AgNiPdO4 (space group Imma, no. 74) by DFT (r2SCAN) -> spin wave stiffness 262 meV Å², exchange stiffness 1.3 pJ/m
KIrF5 (space group C2/c, no. 15) by DFT (r2SCAN) -> field gradient Vzz (Ir) -12.6 ×10²¹ V/m², field gradient's asymmetry (Ir) 0.22
Sc3As2 (space group Pnma) by DFT (r2SCAN) -> Curie Weiss temperature 95 K
TaAu (space group P4/nmm, no. 129) by DFT (r2SCAN) -> field gradient Vzz (Au) -4.71 ×10²¹ V/m², field gradient's asymmetry (Au) 0.00
LiCuO (space group I4/mmm, no. 139), Li self-interstitial (Li_i) by r²SCAN with HSE06 band edges (remark: further charges may be stable) -> transition level above valence band (+1/0) 1.16 eV, transition level below conduction band (+1/0) 1.13 eV
Mn2Ge3O8 (space group C2/m, no. 12) by r²SCAN + spin-orbit coupling -> magnetic anisotropy constant 0.031 MJ/m³, magnetic anisotropy energy 0.014 meV per magnetic atom
rhombohedral lanthanum aluminate, pair made of Hf at the Al position and Hf at the Al position (Hf_Al–Hf_Al) by DFT (r2SCAN) (remark: the host may rearrange around Hf_Al–Hf_Al(0)) -> metastable transition level above valence band (+1/0) 3.82 eV
PbSnTe2 (space group R3m), Bi on Pb's site by DD-RSH-CAM (remark: further charges may be stable) -> transition level above valence band (+1/-1) 0.03 eV, transition level below conduction band (+1/-1) 0.39 eV
YMg11Pt (space group C2/m, no. 12) by DFT (r2SCAN) -> field gradient Vzz (Pt) -3.68 ×10²¹ V/m², field gradient's asymmetry (Pt) 0.12
copper germanate (CuGeO3) (space group C2/m, no. 12) by r²SCAN+U+rVV10 -> Curie Weiss temperature -23 K
tetragonal ZnSnAs2(100)/cubic InAs(100), lattice match 3 by r²SCAN+rVV10 with dielectric-dependent hybrid r²SCAN band edges (remark: not checked against measurements) -> valence offset (film less substrate) 0.13 eV, conduction offset (film less substrate) 0.46 eV
Co6ZnAs4 (space group P-6m2, no. 187) by DFT (r2SCAN) -> Curie Weiss temperature 47 K
CsCeCuS3 (space group Cmcm, no. 63) by GW (G0W0@r²SCAN) -> theoretical least direct gap 1.79 eV, quasiparticle weight at conduction bottom 0.50, theoretical band gap with spin-orbit coupling 1.66 eV, theoretical least direct gap with spin-orbit coupling 1.71 eV
silver(II) sulfate (AgSO4) (space group P-1, no. 2), at 300 K by DFT (r2SCAN) -> median lifetime (heat carriers along the worst direction) 7.2 ps
NpOS (space group P4/nmm) by DFT (r2SCAN) -> field gradient's asymmetry (O) 0.07
Ti4Pt2Zn5 (space group P2/m) by DFT (r2SCAN) -> Curie temperature 142 K
Ba8Rh2N (space group C2/m, no. 12) by r²SCAN+rVV10 -> field gradient Vzz (Rh) 4.21 ×10²¹ V/m², field gradient's asymmetry (Rh) 0.05, field gradient Vzz (N) 1.88 ×10²¹ V/m², field gradient's asymmetry (N) 0.90, quadrupole coupling size (N) 0.930 MHz, highest NQR line (N) 0.907 MHz
Cr2MnAl (space group F-43m, no. 216) by DFT (r2SCAN) -> magnetic moment 0.97 μB per atom
Sb2F7 (space group P2_1/m, no. 11), S at the F position (S_F), site 2e at 0.34 0.25 0.62, in the growth that favours it most by r²SCAN+rVV10 with HSE06 band edges (remark: further charges may be stable) -> formation energy with Fermi level at valence band top (charge +2) -0.84 eV, formation energy with Fermi level at valence band top (charge +1) 0.63 eV
VMnAlB2 (space group Amm2, no. 38) by r²SCAN + spin-orbit coupling -> magnetic anisotropy constant 0.28 MJ/m³, magnetic anisotropy energy 0.087 meV per magnetic atom
ordered MoTe1.5Se0.5 (space group P3m1, no. 156) by r²SCAN+rVV10 and r²SCAN -> hole Frohlich coupling 0.112, hole polaron binding 3.4 meV, hole polaron mass 1.7 m_e
LiMg2RuH7 (space group P63/mmc), holes by HSE06 + spin-orbit coupling (remark: The holes are so heavy that they may hop rather than move in bands, which the calculation assumes) -> highest power factor over relaxation time (300 K) 12 ×10¹⁰ W/(m K² s), highest power factor over relaxation time (600 K) 15 ×10¹⁰ W/(m K² s), highest power factor over relaxation time (900 K) 15 ×10¹⁰ W/(m K² s)
VIrPd2 (space group Amm2) by DFT (r2SCAN) -> field gradient Vzz (Ir) 9.03 ×10²¹ V/m², field gradient's asymmetry (Ir) 0.35, quadrupole coupling size (Ir) 178 MHz, highest NQR line (Ir) 90.9 MHz
gamma-indium(III) selenide, holes in the valence band by r²SCAN + spin-orbit coupling -> highest power factor over relaxation time (with a coefficient of at least 100 microvolt per K, 300 K) 5.0 ×10¹⁰ W/(m K² s)
ScFeB2 (space group Pnma) by r²SCAN + spin-orbit coupling -> orbital moments (spins along c, Fe) 0.037 μB, orbital moments (spins along a, Sc) -0.004 μB
TlAlIrO6 (space group P-31c, no. 163), 193Ir Mössbauer resonance by DFT (r2SCAN) -> quadrupole splitting (Ir) 0.83 mm/s, field gradient Vzz (Ir) 5.39 ×10²¹ V/m², field gradient's asymmetry (Ir) 0.16
Ba3MnPaS6 (space group R-3c) by r²SCAN+rVV10 -> theoretical band gap with spin-orbit coupling 0.42 eV
cubic Si(111)/rhombohedral GeSb2Te4(0001) by r²SCAN+rVV10 with HSE06 band edges (remark: this method missed its lab check) -> valence offset (film less substrate) -0.12 eV, conduction offset (film less substrate) 0.87 eV
Mn2O(PO4) (space group C2/c, no. 15) by r²SCAN+U shifted to the HSE06 gap -> direct absorption at 589 nm 5.5 per μm
Sr2Ir3AuGe4 (space group P-4m2) by DFT (r2SCAN) -> quadrupole coupling size (Au) 231 MHz, highest NQR line (Au) 116 MHz
tetragonal NbAs(001)/rhombohedral B(01-12) by r²SCAN+rVV10 -> interface dipole -0.03 eV
I41md NbP(001) on I41/amd In2S3(001) by r²SCAN+rVV10 -> interface dipole -0.32 eV